First-principles data

tetragonal PdPtZn₂ (No. 123) (spin-orbit: if heavy) was studied in the Boltzmann equation for a metal (r2SCAN, scaled by Ziman's formula, with PBEsol's spin-orbit correction), where its phonon-limited resistivity at 77 K by Ziman's formula equals 0.73 μΩ cm.